[HSE06-D3//r2SCAN+rVV10] iPrOH adsorbed on dried amorphous SiO2, with strained, exposed Si and 1.4 free OH per nm², coverage 0.69 per nm², intact (remark: the same calculation in r2SCAN+rVV10 missed its lab check; one small patch, and a learned potential made the glass; the surface is metastable, as it has a lower form; at best metastable, as a reacted form is lower in r2SCAN+rVV10): adsorption energy (negative if bound) = -1.44 eV
[RPBE-D3//r2SCAN+rVV10] atomic F adsorbed on fluorinated α-Al2O3(0001), with 5.1 terminal F and 5.1 bridging F per nm², coverage 0.73 per nm² (remark: not checked against measurements; a bond of the surface opens): adsorption energy (negative if bound) = -1.38 eV, binding energy relative to ½ F2 (negative = more stable than ½ F2) = -0.40 eV
[ωB97M-V//r2SCAN+rVV10] CO2/H/Si0.5Ge0.5(100)-(2×1) with 1 ML H, i.e. one H per surface dimer atom, coverage 0.82 per nm², intact (remark: not checked against measurements; one random arrangement of the alloy): adsorption energy (negative if bound) = -0.21 eV
[rev-vdW-DF2//r2SCAN+rVV10] AlCl3 adsorbed on fluorinated bixbyite In2O3(111), with 3.4 bridging F per nm², coverage 0.56 per nm², intact (remark: not checked against measurements; counts from the monomer, though the vapour can be largely dimers; a bond of the surface opens): adsorption energy (negative if bound) = -2.40 eV
[RPBE-D3//r2SCAN+rVV10] CH3F/Si(111):H, with each top-layer Si bonded to a single H, coverage 0.87 per nm², intact (remark: not checked against measurements): adsorption energy (negative if bound) = -0.12 eV
[optB88-vdW//rev-vdW-DF2] AlCl adsorbed on Cu(111) (remark: the same calculation in rev-vdW-DF2 missed its lab check): adsorption energy E_ads (negative = bound) = -2.10 eV, energy of formation from Al(s), HCl(g) and H2(g) = -1.90 eV
[rev-vdW-DF2] RuO4 adsorbed on the Ru(0001)(2×2)-O surface with O in hcp hollows at 1/4 ML, coverage 0.99 per nm², intact (remark: not checked against measurements; partly dissociated, with a bond stretched by over 18%; at best metastable, as a reacted form is lower in r2SCAN+rVV10): adsorption energy (negative if bound) = -3.13 eV
[RPA+rSE@PBEsol//r2SCAN+rVV10] AlCl3 adsorbed at the bare (110) facet of In0.5Ga0.5As, coverage 0.69 per nm², intact (remark: not checked against measurements; the alloy is an ordered stand-in; counts from the monomer, though the vapour can be largely dimers): adsorption energy (negative if bound) = -2.12 eV
[r2SCAN+rVV10] atomic Cl adsorbed on chlorinated monoclinic HfO2(-111), with 2.3 terminal Cl and 6.9 bridging Cl per nm², coverage 0.76 per nm² (remark: not checked against measurements): adsorption energy (negative if bound) = -0.56 eV, binding energy relative to ½ Cl2 (negative = more stable than ½ Cl2) = 0.75 eV
[ωB97M-V//r2SCAN+rVV10] dicobalt hexacarbonyl tert-butylacetylene adsorbed on a free monolayer of h-BN, coverage 0.74 per nm², intact (remark: not checked against measurements): adsorption energy (negative if bound) = -0.84 eV
[ωB97M-V//r2SCAN+rVV10] H2S/Ge(111):H, with each top-layer Ge bonded to a single H, coverage 0.80 per nm², intact (remark: not checked against measurements): adsorption energy (negative if bound) = -0.14 eV
[r2SCAN+rVV10] CH4 adsorbed on 4H-SiC(0001) with monolayer H termination of the top Si atoms, coverage 1.02 per nm², intact (remark: not checked against measurements): adsorption energy (negative if bound) = -0.09 eV